Q: What does r²SCAN give for V_N + F near the HfO2/GaN(0001) interface (depth 1.5 Å in the GaN, Ga-polar (0001) face against HfO2, interface 1) (remark: one site in one model; the defect moves or rebonds away from this site; includes a wider rearrangement of the stack; its depth differs with its charge; not checked against measurements)?
A: The binding energy (positive if bound) relative to interstitial F 5.1 Å into the GaN (Fermi level at the CBM of GaN) is 1.58 eV.